Simulation summary

r2SCAN+rVV10 run on HfO2, tetragonal, S.G. P42/nmc, cation sites 6.25% Al and 6.25% Ta, coherent with the (001) plane of the polar phase at 0% biaxial strain, in its own most stable orientation, one SQS supercell (Hf28Al2Ta2O64) (remark: the tetragonal cell is distorted, and is tetragonal only on average) finished: mean Bader charge of Al = 2.59 e, mean Bader charge of Hf = 2.73 e, mean Bader charge of Ta = 3.04 e, mean Bader charge of O = -1.37 e
r2SCAN+rVV10 run on layered hexagonal AlN alloyed with Gd (4.17% of the cation sublattice), flat layers imposed, fully relaxed, single Al46Gd2N48 SQS finished: mean Bader charge of Al = 2.52 e, mean Bader charge of Gd = 1.84 e, mean Bader charge of N = -2.49 e
r2SCAN+rVV10 run on Al0.75Sc0.25N with 18.8% cation-site Si doping compensated by 6.25% cation-site vacancies in the layered-hexagonal (h-BN-type) phase, layers held planar, fully relaxed, single Al24Sc12Si9N48 SQS finished: mean Bader charge of Al = 2.52 e, mean Bader charge of Si = 3.14 e, mean Bader charge of Sc = 1.89 e, mean Bader charge of N = -2.32 e
r2SCAN+rVV10 run on tetragonal polymorph of HfO2 (P42/nmc) with 6.25% of its cations replaced by Al, one cation plane normal to the polar phase's b axis being filled before the adjacent one is started, and 1.56% of its O sites left vacant to balance the charge, unstrained Hf30Al2O63 supercell finished: mean Bader charge of Al = 2.57 e, mean Bader charge of Hf = 2.74 e, mean Bader charge of O = -1.39 e
r2SCAN+rVV10 run on wurtzite AlN with 27.1% Sc on the cation sublattice, fully relaxed, single Al35Sc13N48 SQS finished: mean Bader charge of Al = 2.50 e, mean Bader charge of Sc = 1.88 e, mean Bader charge of N = -2.33 e
r2SCAN+rVV10 run on cubic zinc-blende Al0.83Sc0.17N with 8.33% of the cations substituted by Lu, fully relaxed, single Al36Sc8Lu4N48 SQS finished: mean Bader charge of Al = 2.48 e, mean Bader charge of Sc = 1.86 e, mean Bader charge of Lu = 1.90 e, mean Bader charge of N = -2.33 e
r2SCAN+rVV10 run on wurtzite Al0.75Sc0.25N with 2.08% La on the cation sublattice, fully relaxed, single Al35Sc12LaN48 SQS finished: mean Bader charge of Al = 2.49 e, mean Bader charge of Sc = 1.88 e, mean Bader charge of La = 1.78 e, mean Bader charge of N = -2.33 e
r2SCAN+rVV10 run on cubic zinc-blende AlN with 25% of the cations substituted by Y, fully relaxed, single Al36Y12N48 SQS finished: mean Bader charge of Al = 2.48 e, mean Bader charge of Y = 1.94 e, mean Bader charge of N = -2.34 e
r2SCAN+rVV10 run on wurtzite Al0.67Sc0.33N with 16.7% La on the cation sublattice, (0001) epitaxial film, -3% biaxial strain, alloy modeled by one Al24Sc16La8N48 SQS finished: mean Bader charge of Al = 2.48 e, mean Bader charge of Sc = 1.86 e, mean Bader charge of La = 1.79 e, mean Bader charge of N = -2.16 e
r2SCAN+rVV10 run on rock salt AlN with Mg on 12.5% of the cation sites and Ti on 12.5% of the cation sites, stress-free, one quasi-random Al36Mg6Ti6N48 cell finished: mean Bader charge of Al = 2.54 e, mean Bader charge of Ti = 2.10 e, mean Bader charge of Mg = 1.71 e, mean Bader charge of N = -2.38 e
r2SCAN+rVV10 run on layered hexagonal (held flat) Al0.67Sc0.33N with compensating vacancies on 2.08% of the cation sites and compensating vacancies on 2.08% of the N sites, fully relaxed, single Al31Sc16N47 SQS finished: mean Bader charge of Al = 2.51 e, mean Bader charge of Sc = 1.88 e, mean Bader charge of N = -2.29 e
r2SCAN+rVV10 run on Al-doped t-Hf0.5Zr0.5O2 (P42/nmc) with 6.25% cation substitution, 1.56% charge-compensating and 1.56% uncompensated O vacancies per O site, fully relaxed, single Hf15Zr15Al2O62 SQS finished: mean Bader charge of Al = 2.58 e, mean Bader charge of Hf = 2.73 e, mean Bader charge of Zr = 2.62 e, mean Bader charge of O = -1.38 e